We ran r2SCAN on RuNbSr₂O₆ (I4/m, no. 87) and found that its maximum local spin moment is 0.819 Bohr magnetons.
We ran SCAN on CrO (P42/mmc) (-0.8% biaxial strain in the (001) plane) and found that its maximum local spin moment is 3.342 Bohr magnetons, its strain energy is 1.068 meV/atom and its average of the two in-plane principal stresses (tension taken as positive) is -1.540 GPa.
We ran PBE on CoCs₃F₆ (Fm3̄m, no. 225) (remark: not the ground state) and found that its maximum local spin moment is 3.003 Bohr magnetons.
We ran LDA on CoCd3O4 (Pm) and found that its maximum local spin moment is 2.487 Bohr magnetons.